Formula & Case & Method & Remark & Result \\
\hline
the aqueous cleavage of the Si-N bond of Si(CH3)(NH2)2-NHSiH3 (a cluster model of SiCN) by acid hydrolysis with H3O⁺ & 3 further explicit waters, etchant at 1 mol/L, associative path & ωB97M-V/SMD//B3LYP-D4 & this method missed its lab check & IM3 adduct electronic energy (vs. free reactants) -137.0 kJ/mol; electronic energy of TS4 (Si–N bond cleavage) relative to the separated reactants -117.0 kJ/mol; electronic energy change from the isolated reactants to the product complex -190.9 kJ/mol \\
cleavage of the Ge-N bond by aqueous F⁻ in the Ge(OH)$_{3}$-NHGe(OH)$_{3}$ cluster model of an oxidized Ge nitride surface & associative attack at 1 molar etchant, with 3 more water molecules included explicitly & ωB97M-V/SMD//B3LYP-D4 & this method missed its lab check & IM3 adduct electronic energy (vs. free reactants) -62.4 kJ/mol; electronic energy of TS4 (Ge–N bond cleavage) relative to the separated reactants -47.4 kJ/mol; electronic energy change from the isolated reactants to the product complex -100.2 kJ/mol \\
the aqueous cleavage of the Si-N bond of Si(NH2)3-N(SiH3)2 (a cluster model of silicon nitride) by water (helped by H2SO4) & 3 further explicit waters, etchant at 1 mol/L, its parts already together, associative path & ωB97M-V/SMD//B3LYP-D4 & this method missed its lab check & IM3 adduct electronic energy (vs. free reactants) -127.2 kJ/mol; electronic energy of TS4 (Si–N bond cleavage) relative to the separated reactants -109.8 kJ/mol; electronic energy change from the isolated reactants to the product complex -212.7 kJ/mol \\
the aqueous cleavage of the Ge-O bond of Ge(OH)3-OSiH3 (a cluster model of SiGe's oxide) by NH3 & 3 further explicit waters, etchant at 1 mol/L, associative path & ωB97M-V/SMD//B3LYP-D4 & this method missed its lab check & IM3 adduct electronic energy (vs. free reactants) -35.1 kJ/mol; electronic energy of TS4 (Ge–O bond cleavage) relative to the separated reactants -34.2 kJ/mol; electronic energy change from the isolated reactants to the product complex -58.5 kJ/mol \\
hydrolytic Si–N scission mediated by aqueous H$_{3}$PO$_{4}$ in a Si(NHSiH$_{3}$)(NH$_{2}$)$_{2}$-NHSiH$_{3}$ cluster representing silicon nitride & associative attack at 1 molar etchant, with 3 more water molecules included explicitly & ωB97M-V/SMD//B3LYP-D4 & this method missed its lab check & IM3 adduct electronic energy (vs. free reactants) -132.4 kJ/mol; electronic energy of the 4th TS (H is transferred) minus the sum of the electronic energies of the isolated reactants -102.2 kJ/mol; electronic energy of the adduct formed as the fourth intermediate, taking the reactants at infinite separation as zero -110.4 kJ/mol; electronic energy of the fifth transition state relative to the separated reactants (H transfer) -100.2 kJ/mol; E$_{el}$(INT5, adduct) − E$_{el}$(separated reactants) -118.2 kJ/mol; electronic energy of the sixth transition state relative to the separated reactants (Si-N breaks) -98.6 kJ/mol \\
aqueous cleavage of the Si-Ge bond of Si(OSiH3)3-GeH3 (a cluster model of SiGe under its native oxide) by F⁻ & associative attack at 1 molar etchant, with 3 more water molecules included explicitly & ωB97M-V/SMD//B3LYP-D4 & this method missed its lab check & electronic energy of the third intermediate relative to the separated reactants (with the bond broken and a new group on the center) -49.1 kJ/mol; electronic energy of the 4th TS (H is transferred) minus the sum of the electronic energies of the isolated reactants -33.8 kJ/mol; electronic energy change from the isolated reactants to the product complex -151.3 kJ/mol \\
the aqueous cleavage of the Si-N bond of Si(OH)2F-NHSiH3 (a cluster model of silicon nitride) by water (helped by H3PO4) & 3 further explicit waters, etchant at 1 mol/L, associative path & ωB97M-V/SMD//B3LYP-D4 & this method missed its lab check & IM3 adduct electronic energy (vs. free reactants) -69.7 kJ/mol; electronic energy of TS4 (Si–N bond cleavage) relative to the separated reactants -46.5 kJ/mol; electronic energy change from the isolated reactants to the product complex -101.8 kJ/mol \\
aqueous-phase hydrolysis of the Si-N linkage by H$_{3}$O⁺ in the Si(NH$_{2}$)$_{3}$-N(CH$_{3}$)SiH$_{3}$ cluster representing SiCN & associative attack at 1 molar etchant, with 3 more water molecules included explicitly & ωB97M-V/SMD//B3LYP-D4 & this method missed its lab check & IM3 adduct electronic energy (vs. free reactants) -165.2 kJ/mol; electronic energy of the fourth transition state relative to the separated reactants (Si-O forms and 2 H transfers) -95.5 kJ/mol; electronic energy of the adduct formed as the fourth intermediate, taking the reactants at infinite separation as zero -186.2 kJ/mol; electronic energy of the fifth transition state relative to the separated reactants (H transfer) -152.5 kJ/mol; E$_{el}$(INT5, adduct) − E$_{el}$(separated reactants) -158.2 kJ/mol; electronic energy of the sixth transition state relative to the separated reactants (H transfer) -149.3 kJ/mol \\
the aqueous cleavage of the Zr-O bond of ZrF3-OZr(OH)3 (a cluster model of ZrO2) by H2O2 (keeping its O-O bond) & 3 further explicit waters, etchant at 1 mol/L, a path on which the metal first binds the new group & ωB97M-V/SMD//B3LYP-D4 & this method missed its lab check; includes the metal's uptake of water; the metal may hold too few waters; forms with a further bridge, which can be much lower, were left out & electronic energy of the third intermediate relative to the separated reactants (with the bond whole and a new group other than water on the metal) -179.3 kJ/mol; electronic energy of the fourth transition state relative to the separated reactants (2 H transfers) -128.2 kJ/mol; electronic energy of the fourth intermediate relative to the separated reactants (with the bond whole and a new group other than water on the metal) -141.7 kJ/mol; ΔE$_{elec}$ of TS5 (Zr-O bond rupture) relative to infinitely separated reactants -123.5 kJ/mol; electronic energy change from the isolated reactants to the product complex -158.1 kJ/mol \\
aqueous cleavage of the Si-N bond of Si(NH2)2(OH)-NHSiH3 (a cluster model of silicon nitride) by H2O2 (keeping its O-O bond) & associative attack at 1 molar etchant, with 3 more water molecules included explicitly & ωB97M-V/SMD//B3LYP-D4 & this method missed its lab check & IM3 adduct electronic energy (vs. free reactants) -40.2 kJ/mol; electronic energy of TS4 (Si–N bond cleavage) relative to the separated reactants -29.2 kJ/mol; electronic energy change from the isolated reactants to the product complex -105.1 kJ/mol \\
Si–O bond cleavage in Si(OH)F$_{2}$-OSiH$_{3}$ (a cluster model of SiO$_{2}$) by HF$_{2}$⁻ in aqueous solution & associative attack at 1 molar etchant, with 2 more water molecules included explicitly & ωB97M-V/SMD//B3LYP-D4 & this method missed its lab check & IM3 adduct electronic energy (vs. free reactants) -77.7 kJ/mol; electronic energy of TS4 (Si–O bond cleavage) relative to the separated reactants -67.6 kJ/mol; electronic energy change from the isolated reactants to the product complex -83.2 kJ/mol \\
aqueous reaction of water with the SiO$_{2}$ model cluster Si(OH)$_{2}$F-OSiH$_{3}$ that breaks the Si–O bond & pure water, 3 explicit water molecules added, via the associative pathway & ωB97M-V/SMD//B3LYP-D4 & this method missed its lab check & IM3 adduct electronic energy (vs. free reactants) -9.2 kJ/mol; electronic energy of TS4 (Si–O bond cleavage) relative to the separated reactants -6.9 kJ/mol; electronic energy change from the isolated reactants to the product complex -30.4 kJ/mol \\
the aqueous cleavage of the Si-O bond of SiF3-OSiH3 (a cluster model of SiO2) by acid hydrolysis with H3O⁺ & 3 further explicit waters, etchant at 1 mol/L, associative path & ωB97M-V/SMD//B3LYP-D4 & this method missed its lab check; probably too high, as the hydronium must stay beside the bond & IM3 adduct electronic energy (vs. free reactants) -10.4 kJ/mol; electronic energy of TS4 (Si–O bond cleavage) relative to the separated reactants -2.1 kJ/mol; electronic energy change from the isolated reactants to the product complex -8.5 kJ/mol \\
aqueous cleavage of the Si-N bond of Si(SiH3)(NH2)2-NHSiH3 (a cluster model of silicon-rich nitride) by HF2⁻ & associative attack at 1 molar etchant, with 3 more water molecules included explicitly & ωB97M-V/SMD//B3LYP-D4 & this method missed its lab check & IM3 adduct electronic energy (vs. free reactants) -60.1 kJ/mol; electronic energy of the 4th TS (H is transferred) minus the sum of the electronic energies of the isolated reactants -42.0 kJ/mol; electronic energy of the adduct formed as the fourth intermediate, taking the reactants at infinite separation as zero -54.0 kJ/mol; ΔE$_{elec}$ of TS5 (Si-N bond rupture) relative to infinitely separated reactants -45.4 kJ/mol; electronic energy change from the isolated reactants to the product complex -117.4 kJ/mol \\
Si–N bond cleavage by aqueous OH⁻ in the silicon nitride cluster model Si(OH)$_{3}$-NH$_{2}$ & associative attack at 1 molar etchant, with 3 more water molecules included explicitly & ωB97M-V/SMD//B3LYP-D4 & this method missed its lab check & IM3 adduct electronic energy (vs. free reactants) -82.0 kJ/mol; electronic energy of TS4 (Si–N bond cleavage) relative to the separated reactants -74.1 kJ/mol; electronic energy change from the isolated reactants to the product complex -119.0 kJ/mol \\
silicon nitride wet-etch step in which H2O cleaves the Si-N bond of the model cluster Si(NH$_{2}$)$_{2}$F-NHSiH$_{3}$ in aqueous solution & pure water, 4 explicit water molecules added, via the associative pathway & ωB97M-V/SMD//B3LYP-D4 & this method missed its lab check & IM3 adduct electronic energy (vs. free reactants) -98.2 kJ/mol; electronic energy of the 4th TS (H is transferred) minus the sum of the electronic energies of the isolated reactants -30.7 kJ/mol; electronic energy of the adduct formed as the fourth intermediate, taking the reactants at infinite separation as zero -44.6 kJ/mol; electronic energy of the fifth transition state relative to the separated reactants (H transfer) -42.7 kJ/mol; E$_{el}$(INT5, adduct) − E$_{el}$(separated reactants) -70.9 kJ/mol; electronic energy of the sixth transition state relative to the separated reactants (Si-N breaks) -54.2 kJ/mol \\
rupture of the Si–N linkage of Si(NH$_{2}$)$_{3}$–NHSiH$_{3}$ (a molecular model of silicon nitride) by H$_{3}$PO$_{4}$ and H$_{3}$O⁺ acting together in water & 3 extra explicit H2O, [preassociated etchant] = 1 M, associative mechanism & ωB97M-V/SMD//B3LYP-D4 & this method missed its lab check & IM3 adduct electronic energy (vs. free reactants) -222.2 kJ/mol; electronic energy of the fourth transition state relative to the separated reactants (2 H transfers) -210.2 kJ/mol; electronic energy of the adduct formed as the fourth intermediate, taking the reactants at infinite separation as zero -226.1 kJ/mol; electronic energy of the fifth transition state relative to the separated reactants (H transfer) -217.3 kJ/mol; E$_{el}$(INT5, adduct) − E$_{el}$(separated reactants) -255.0 kJ/mol; electronic energy of the sixth transition state relative to the separated reactants (Si-N breaks) -201.6 kJ/mol \\